Computed values

| Formula | Space group | System | Method | Remark | Result |
|---|---|---|---|---|---|
| amorphous-phase Ta$_{2}$O$_{5}$ | - | reaction Ta-O + H2O → Ta-OH + H-O of one molecule with one Ta-O bond, attack on the Ta of an TaO5 unit at one 2.06 Å bond chosen for a low saddle point, leaving O shared by 2 Ta with a bridging angle of 139° | transition-state theory on r2SCAN+rVV10 | not checked against measurements; a learned potential made the glass; other bonds change too; includes the molecule's move from another atom, where it may react more easily; the attacked bond doesn't fully break; no tunnelling or back reaction | log10 of the frequency factor in s⁻¹ at 25 °C, zero-point term included 14.7; log10 of the frequency factor in s⁻¹ at 400 °C, zero-point term included 13.6; log10 of the frequency factor in s⁻¹ at 900 °C, zero-point term included 13.3 |
| unsupported 5-cation-layer (011) slab cleaved from ferroelectric o-HfO$_{2}$ (Pca21) | - | c as the polar axis, unpassivated | PBEsol on r2SCAN+rVV10 geometries | not checked against measurements | E(parent bulk) − E(monoclinic P21/c bulk) 60.0 meV per cation; E$_{vac}$ at the face with positive polarisation charge referenced to E$_{vac}$ at the face with negative polarisation charge -1.41 eV |
| gaseous PtBr3 | - | name: platinum tribromide | ωB97M-V//ωB97X-D3(BJ) | - | Pt 5d contribution to the orbital occupied by the extra electron at the optimized anion geometry 57 %; Br 4p contribution to the orbital occupied by the extra electron at the optimized anion geometry 43 %; √⟨r²⟩ of the excess-electron orbital at the anion's equilibrium structure 2.0 Å |
| InGaZnO$_{4}$ | P2/m | Pt$_\text{Ga}$ center, Ga and Zn ordered in rows, charge +2, spin 1/2, about C1 symmetry, nucleus: In with 6 O at 2.13 to 2.25 Å, 3.68 Å from the atom with the most spin | r2SCAN on HSE06 geometries | - | net unpaired spin inside the atomic Voronoi polyhedron 0.000 electrons |
| bare Mo(110) | - | inhibitor layer of aniline (bound by aniline → C6H6N* + ½ H2), 1.54 nm² cell | optB88-vdW//r2SCAN+rVV10 | r2SCAN+rVV10 missed its lab check on layers' densities and losses; its electronic state is in doubt | reaction energy per molecule for raising the grafting density from 2.6 to 3.3 nm⁻² -0.27 eV |
| OsSi | Pm-3m | O substituting for Os in an off-center position | r2SCAN + defect scattering theory | not checked against measurements; may not be converged with the cell's size; spin-orbit coupling would change it | residual resistivity increase per at.% of defects, dilute limit 11.1 μΩ cm per at.% |
| zinc-blende AlP | F-43m | Si$_\text{i}$ center, q = +2, n$_{def}$ = 1 × 10²⁰ cm⁻³, no scattering by free carriers | PBEsol (partly with r2SCAN force constants) + T-matrix and Boltzmann transport | the same calculation in r2SCAN missed its lab check on dopants that give free carriers; the defect's scattering is probably a little low | mean phonon-defect scattering rate τ⁻¹ at a frequency of 1 THz 0.62 ns⁻¹; mean phonon-defect scattering rate τ⁻¹ at a frequency of 1.5 THz 13 ns⁻¹; mean phonon-defect scattering rate τ⁻¹ at a frequency of 2 THz 420 ns⁻¹; mean phonon-defect scattering rate τ⁻¹ at a frequency of 3 THz 79 ns⁻¹; mean phonon-defect scattering rate τ⁻¹ at a frequency of 4 THz 110 ns⁻¹; mean phonon-defect scattering rate τ⁻¹ at a frequency of 6 THz 150 ns⁻¹ |
| N-for-O substitution in amorphous In-Ga oxide with 1 In to every 1 Ga | - | O site, d(In–O) = 2.05, 2.06, 2.09 Å in the defect-free cell | DD-PBE0 | a learned potential made the glass; not checked against measurements, and a related check on crystals missed; one site in one model | V_O filling energy per ½N$_{2}$ (charge 0 vacant, -1 occupied, ε$_{F}$ at the CBM, negative if energy is released) 0.77 eV; V_O filling energy per ½N$_{2}$ (charge +2 vacant, -1 occupied, ε$_{F}$ at the CBM, negative if energy is released) -1.29 eV |
| aqueous-phase reaction between CH$_{3}$C(O)OOH and SiH(OH)(SiH$_{3}$)(SnH$_{3}$) forming CH$_{3}$COOH and Si(OH)$_{2}$(SiH$_{3}$)(SnH$_{3}$) | - | solutes in molecular (undissociated) form, 1 M in pure water, implicit solvation only | ωB97M-V/SMD//B3LYP-D4 | checked against only a few measurements | G(products) − G(reactants) at 25 °C -435.0 kJ/mol; E$_{el}$(products) − E$_{el}$(reactants) -442.9 kJ/mol |
| clean Ge(001)-2×1, strained by +1.5% in its plane | - | reaction SiH3CH3(g) → SiH2CH3* + H* (dissociative adsorption) at the two atoms of one dimer (bare Ge and bare Ge), 2.64 nm² cell | r2SCAN+rVV10 | - | R(Si-Ge) in the transition-state geometry, new bond 2.73 Å; R(H-Ge) in the transition-state geometry, new bond 1.68 Å; TS bond length of the Si–H bond that is cleaved 1.78 Å; lower bound on the imaginary frequency of the transition state 231 cm-1 |
| amorphous SiOCN with 11% H (modelled as Si40O40N18C10H14) | - | one HCl molecule, at one cell's lowest site, centred 2.7 Å from the nearest atom of the undisturbed glass, closest contact H to O 1.74 Å | rev-vdW-DF2 on r2SCAN+rVV10 geometries | not checked against measurements; the glass is a bond-switching model; for the intact gas, which may also react with the glass | dissolution energy (referenced to the free gas, negative if favorable) -0.58 eV |
| cleavage of hydrogen from surface-bound CH$_{3}$CHCH$_{3}$, with CH$_{3}$CCH$_{3}$ and H both staying adsorbed, on tetragonal WSi$_{2}$(112) terminated by silicon | - | - | optB88-vdW//rev-vdW-DF2 | the same calculation in rev-vdW-DF2 missed its lab check; the barrier may be too low, as DFT didn't follow the whole path | transition-state energy relative to the adsorbed reactant 1.65 eV |
| a vacancy of S in free-standing monolayer 1T-PtS2 | - | - | HSE06 | such sites, shapes and spins missed their lab check | μ$_{spin}$, net, at charge +1 1 μ_B; μ$_{spin}$, net, at charge 0 0.0 μ_B; μ$_{spin}$, net, at charge -1 1 μ_B |
| amorphous ternary oxide containing gallium and zinc in a mole ratio of 1 to 5 | - | Zn atom (neighbours O at 1.82, 1.89 and 1.89 Å; nearest metal Zn at 2.71 Å; 2.44 Å from the defect) at an O vacancy (charge +2; the missing O was bonded to 4 Zn; nearest metals Zn at 2.1 Å, Zn at 2.3 Å, Zn at 2.3 Å, Zn at 2.4 Å and Zn at 2.9 Å) | r2SCAN ΔSCF | not checked against measurements; a learned potential made the glass; without the cell's charged background, about 0.2 eV higher per unit of positive charge | Zn 2p core-level binding energy shift relative to the Zn average in the defect-free film 0.75 eV |
| reaction Cu(hfac)2* → Cu(hfac)* + hfac* on Al-terminated θ-CuAl2(001) precovered with 2.7 C2H5 per nm² | - | 1.83 nm² cell, hfac: hexafluoroacetylacetonate | harmonic transition-state theory on optB88-vdW//rev-vdW-DF2 | the same calculation in rev-vdW-DF2 missed its lab check on clean surfaces' barriers; the surface itself rearranges; it may split as it lands; DFT didn't follow the whole path; may be too fast, as any rise to the separated fragments isn't counted | log₁₀ of the forward rate constant k$_{f}$ (s⁻¹) at 200 °C 9.9; log₁₀ of the forward rate constant k$_{f}$ (s⁻¹) at 300 °C 10.4; log₁₀ of the forward rate constant k$_{f}$ (s⁻¹) at 400 °C 10.7 |
| AlN(10-10), with one NH2 on each top Al and one H on each top N | - | Al atom (in AlClH2N; bonded to N and Cl, and to 2 N of the surface) of the adsorbed product of the step N-AlMeCl* + NH3 → N-AlCl(NH2)* + CH4 (earlier: AlMe2Cl monomer binds at N-H and loses Me as CH4), coverage 1.08 per nm² | HSE06 ΔSCF on r2SCAN+rVV10 geometries | not checked against measurements; the product may have lower forms | ΔBE(Al 2p3/2) vs. Al bonded to 2 C and Cl in AlMe2Cl(g) -2.36 eV |
| reaction 2 Ni(iPr-dad)2(g) + 1/2 Si2Cl6(g) → Ni2Si(s) + 4 CH3CHCH2(g) + 4 CH3CN(g) + 4 C2H2(g) + 4 HCN(g) + 13/2 H2(g) + 3 HCl(g) | - | iPr-dad: 1,4-diisopropyl-1,4-diazabutadiene | RPBE//rev-vdW-DF2 | this method missed its lab check, putting depositions too far uphill | ΔE$_{rxn}$ (electronic) 18.50 eV; thermodynamic driving force as ΔG of reaction at 200 °C, each gas at 1 bar -2.02 eV; thermodynamic driving force as ΔG of reaction at 300 °C, each gas at 1 bar -5.66 eV; thermodynamic driving force as ΔG of reaction at 400 °C, each gas at 1 bar -9.30 eV |
| unsupported 6-cation-layer (100) slab cleaved from ferroelectric o-ZrO$_{2}$ (Pca21) | - | polar axis c, 1×2 cell, bare, doped with 2 N for O and 1 O vacancy per 51 Å² cell, dopants in the second cation layer | r2SCAN+rVV10 | not checked against measurements; the doped film is only metastable | mean number of cations bound to N 4; average length of the bonds formed by nitrogen 2.130 Å; average q$_{Bader}$(N) -1.69 e; N–N NN distance 4.03 Å; closest N-to-O-vacancy distance 2.50 Å; average change in host bond vectors far from the dopant sites 0.06 Å |
| H$_{2}$/Ru(10-15) | - | - | rev-vdW-DF2 | - | d(H_ads–Ru_surf), shortest 1.77 Å; r(H–H) within the adsorbate 0.90 Å |
| breaking of the Si-Ge bond in a cluster model of SiGe, SiH(OH)$_{2}$-GeH$_{3}$, on reaction with F⁻ in the aqueous phase | - | extra explicit waters: 3, etchant: 1 M, mechanism: associative | ωB97M-V/SMD//B3LYP-D4 | this method missed its lab check | reactant complex (RC) electronic energy relative to infinitely separated reactants -56.4 kJ/mol; ΔE$_{elec}$ of TS1 (Si-F formation) vs. separated reactants -34.8 kJ/mol; electronic energy change from the separated reactants to the first intermediate (adduct) -48.3 kJ/mol; electronic energy of TS2 (Si-Ge bond cleavage) relative to the separated reactants -43.3 kJ/mol; ΔE$_{el}$(separated reactants → IM2, bond broken and new group on the central atom) -64.3 kJ/mol; electronic energy of the hydrogen-transfer transition state (TS3) referenced to the infinitely separated reactants -44.5 kJ/mol |
| clean Ge(001)-2x1 | - | reaction BH3(g) → BH2* + H* (dissociative adsorption; BH2 goes to the Ge atom and H to the Ga atom) at the two atoms of one dimer (bare Ge and bare Ga), cell cross-section 2.56 nm² parallel to the surface | transition-state theory on HSE06-D3(BJ)//r2SCAN+rVV10 | r2SCAN+rVV10 missed its lab check on barriers | log k (base 10, s⁻¹) referenced to the adsorbed state, T = 300 °C 7.1; log k (base 10, s⁻¹) referenced to the adsorbed state, T = 400 °C 8.0; log k (base 10, s⁻¹) referenced to the adsorbed state, T = 500 °C 8.7 |
| amorphous ternary oxide containing gallium and zinc in a mole ratio of 1 to 1 | - | O atom (neighbours Ga at 1.85 Å (which has 4 O), Ga at 1.85 Å (3 O), Zn at 1.96 Å (4 O); 3.36 Å from the defect) at an O vacancy (charge +1; the missing O was bonded to 3 Ga; nearest metals Ga at 1.8 Å, Ga at 2.0 Å, Ga at 2.1 Å, Zn at 3.3 Å and Zn at 3.6 Å) | HSE06 on r2SCAN geometries | a learned potential made the glass; this form is never the stable one in HSE06 | s contribution to the local spin moment in the PAW sphere 0.008 electrons; α minus β p-electron population in the atom's PAW sphere 0.063 electrons |
| HfZrO4 | Pc | Al on Zr's site next to a vacancy of O, polar orthorhombic phase, Hf and Zr in alternate (001) planes, charge +1, on the O site with 2 Zr at 2.04 to 2.16 Å and 1 Hf at 2.13 Å | r2SCAN | such values missed their lab check | initial-state ΔE$_{B}$(O 1s), defective minus perfect crystal, for a single atom 5.1 Å from the defect centre (lower signed value of 2 site types there) 0.30 eV; initial-state O 1s core-level shift (CLS, binding-energy scale) from pristine bulk for one atom in the shell 5.1 Å from the defect center, higher in value of the shell's 2 site classes 0.41 eV |
| methyl-terminated amorphous SiO$_{2}$ with residual OH (2.8 Si-CH$_{3}$ and 1.4 OH per nm²), a model of SiOCH | - | bis(cyclopentadienyl)dihydridomolybdenum adsorbed, cell footprint 1.45 nm² | r2SCAN+rVV10 | one patch of a glass that a learned potential made; the slab may have a lower form | adsorption-induced dipole moment per cell, positive if its positive end points away from the surface 0.34 e Å; zero-point energy correction to the adsorption energy 0.04 eV; harmonic adsorption entropy at 250 °C and 1 bar -177 J/(mol K) |